Simulation summary

Pt<sub>2</sub>FeIn in #123 / r²SCAN / largest local moment: 3.37 Bohr magnetons / net magnetization: 0.00 T / Fermi-level spin polarization magnitude: 0.00 % / E(lowest non-FM order) − E(FM): -11 meV per magnetic atom
Hf<sub>3</sub>CoCu<sub>3</sub>Si<sub>2</sub> in #189 / r2SCAN+rVV10 (remark: the magnetic order is undecided) / largest local moment: 0.84 Bohr magnetons / net magnetization: 0.00 T / Fermi-level spin polarization magnitude: 0.00 % / E(lowest non-FM order) − E(FM): -1 meV per magnetic atom
GdCu<sub>11</sub>(BO<sub>4</sub>)(PO<sub>4</sub>)<sub>3</sub> in #8 / r²SCAN (remark: the magnetic order is undecided) / largest local moment: 6.84 Bohr magnetons / net magnetization: 0.21 T / E(lowest non-FM order) − E(FM): 0.0 meV per magnetic atom
LiLa<sub>2</sub>CoO<sub>6</sub> in #14 / r²SCAN (remark: the magnetic order is undecided) / largest local moment: 1.40 Bohr magnetons / net magnetization: 0.21 T / E(lowest non-FM order) − E(FM): 0.5 meV per magnetic atom